Simulation summary

crystal	space group	case	theory	remark	result
gas-phase silylation MoH2Cp2 + Si2Cl6 → MoH(SiCl3)Cp2 + SiHCl3	-	-	transition-state theory with Eckart tunneling on ωB97M-V//ωB97X-D3(BJ)	not checked against measurements; part of the path wasn't followed, so the barrier may be higher	log10 k at 100 °C (high-pressure limit, k in cm³ molecule⁻¹ s⁻¹) -28.1; log10 k at 200 °C (high-pressure limit, k in cm³ molecule⁻¹ s⁻¹) -25.6; log10 k at 300 °C (high-pressure limit, k in cm³ molecule⁻¹ s⁻¹) -23.9; log10 k at 400 °C (high-pressure limit, k in cm³ molecule⁻¹ s⁻¹) -22.7
N<sub>2</sub>H<sub>4</sub>* + I* → NH<sub>2</sub>NH* + HI* step on the (111) surface of Cu	-	-	harmonic transition-state theory on rev-vdW-DF2	this method missed its lab check on barriers; the path's real top is probably higher; only an estimate, as no saddle converged	log10 of the reverse rate constant in s⁻¹ at 300 °C, per site at unit coverages 12.2
wet-chemical scission of the organosilicate low-k model compound Si(OSiH<sub>3</sub>)(CH<sub>3</sub>)<sub>2</sub>–OSiH<sub>3</sub> at its Si–O bond by F⁻ plus NH<sub>4</sub>⁺ in aqueous medium	-	3 further explicit waters, etchant at 1 mol/L, its parts already together, associative path	ωB97M-V/SMD//B3LYP-D4	this method missed its lab check; the change with temperature is unreliable	Gibbs free energy barrier at 80 °C (largest rise from the reactants or any preceding minimum) 89.1 kJ/mol; log10 of the Eyring rate constant per bond (s⁻¹) at 80 °C and 1 M preassociated etchant -0.3
Ni monomer at a close-packed step on V(110)	-	-	transition-state theory on PBEsol	the same calculation in r2SCAN+rVV10 missed its lab check on barriers; the adatom is metastable, as it's lower once it enters or rearranges the surface; the prefactor is assumed, and may be tenfold off	rate constant k(25 °C) per path for descent of the step by the exchange mechanism 7.1e+06 s⁻¹; rate constant k(100 °C) per path for descent of the step by the exchange mechanism 8.9e+07 s⁻¹; rate constant k(250 °C) per path for descent of the step by the exchange mechanism 1.6e+09 s⁻¹; rate constant k(400 °C) per path for descent of the step by the exchange mechanism 7.9e+09 s⁻¹
tetragonal MoSi<sub>2</sub>	I4/mmm	Cl bound to the Mo vacancy, Cl next to 5 Si, including the vacancy's formation, Cl taken from HCl with release of H2, removed Mo referred to the pure element	RPBE on rescaled r2SCAN geometries	not checked against measurements; vacancy energies converge slowly with the cell's size in this crystal	solution energy without ZPE correction 7.21 eV; zero-point-corrected dissolution energy (zero-point term from r²SCAN) 7.22 eV
a-In–Ga–Zn–O with cation ratio In:Ga:Zn = 2:3:1	-	Ga atom (bonded to 5 O; 3.88 Å from the defect) at interstitial H (charge -1; as H on metal; nearest metals Ga at 1.7 Å, Zn at 1.7 Å, Ga at 2.5 Å, In at 3.5 Å and In at 3.6 Å)	LAK on r2SCAN geometries	such values missed their lab check; a learned potential made the glass; usually not the lowest form at this charge; includes a lasting rearrangement of the glass	nuclear quadrupole coupling constant C_Q of ⁷¹Ga 24.4 MHz
EtSH adsorbed on AlN(0001), with OH on three in four of the top Al atoms and H2O on the rest	-	coverage 1.00 per nm², intact	ωB97M-V//r2SCAN+rVV10	not checked against measurements; the slab has an unscreened polarization field; the surface is metastable, as it has a lower form	adsorption energy (negative if bound) -0.43 eV
alpha-Al2O3	R-3c	Zn on Al's site next to Zr on Al's site, in its lowest form at each charge	DD-r2SCAN	not checked against measurements	defect relaxation volume in charge state +1 at E<sub>F</sub> = E<sub>VBM</sub> 16.2 Å³; V<sub>rel</sub> (q = +1, E<sub>F</sub> = CBM) 24.3 Å³
cubic Sc<sub>2</sub>O<sub>3</sub>	-	point defect N<sub>i</sub>	HSE06	a lower state may be missing; a further charge may be stable; this method missed its lab check	highest thermodynamically stable charge state 3 e
clean Pt(111)	-	Zn atom (in C2H5Zn; bonded to C, and to 3 Pt of the surface) of the adsorbed product of the step ZnEt2 → ZnEt* + Et*, coverage 0.94 per nm²	r2SCAN ΔSCF on r2SCAN+rVV10 geometries	its lab check passed, but had no case like this; the program warned about the relaxation's electronic state; its calibration, in a metal, may not carry over; the product may have lower forms	Zn 2p3/2 BE (vs. E<sub>F</sub>, one-point calibration to experiment) 1020.62 eV
GaN(10-10) (clean surface)	-	F atom (bonded to Mo, and to Ga of the surface; F-Mo 2.11 Å, F-surface Ga 2.04 Å; one of 2 alike) of intact adsorbed MoF6, coverage 1.01 per nm²	PBEsol ΔSCF on r2SCAN+rVV10 geometries	not checked against measurements	F 1s binding energy minus that of F bonded to Mo in gaseous MoF<sub>6</sub> -3.55 eV
O vacancy holding one H in amorphous In-Ta oxide (In:Ta = 5:1)	-	-	DD-PBE0	a learned potential made the glass; not checked against measurements; in r2SCAN it would probably ionise first at some sites	site-to-site variation (standard deviation) of the lowest single-step migration energy, H moving among metals at charge +1 0.54 eV; std. dev. over sites of the lowest single-hop barrier, H from metal to hydroxyl, charge +1 0.25 eV
hexagonal La<sub>2</sub>O<sub>3</sub>	-	point defect Ti<sub>La</sub>, charge 0, spin 1/2, about Cs symmetry, nucleus: O with 1 Ti at 1.98 Å and 3 La at 2.36 to 2.37 Å, 1.98 Å from the atom with the most spin	HSE06	-	¹⁷O Fermi contact term 0.59 MHz; electron–nuclear dipolar coupling constant T for ¹⁷O (A∥ = A<sub>iso</sub> + 2T) -6.01 MHz; N↑ − N↓ in the atom's Voronoi cell 0.035 electrons; site-projected net spin of p character (PAW sphere) 0.016 electrons
BP (F-43m) with Te on 6.25% of the P sites (2.7×10²¹ cm⁻³)	-	periodic array of neutral dopants, at the undoped r2SCAN lattice, no spin-orbit coupling	LAK on r2SCAN geometries	the same calculation in HSE06 missed its lab check	calculated dopant-induced band-gap change ΔE<sub>g</sub> between host-derived band edges -0.110 eV
beta-Si<sub>3</sub>N<sub>4</sub>	P6<sub>3</sub>/m	Si<sub>N</sub>-Si<sub>N</sub>, charge -1, spin 1/2, on the N site with 3 Si at a mean 1.73 Å and the N site with 3 Si at a mean 1.73 Å, about C1 symmetry	DD-PBE0 on HSE06 geometries	this charge is never the stable one	net unpaired spin on all nitrogen atoms combined 0.39 electrons; net unpaired spin on all silicon atoms combined 0.61 electrons
In<sub>2</sub>O<sub>3</sub>(111) (bixbyite, clean surface)	-	Cl atom (in Cl4Ta; bonded to Ta, and to In of the surface; Cl-Ta 2.85 Å, Cl-surface In 2.52 Å) of reacted TaCl5 (split into Cl4Ta (on In and O) and Cl (on In)), coverage 0.56 per nm²	r2SCAN ΔSCF on r2SCAN+rVV10 geometries	its lab check passed, but had no case like this; other products may be lower	Cl 2p3/2 binding energy (referenced to the vacuum level of the adsorbate-free surface, calibrated to one measured line) 203.44 eV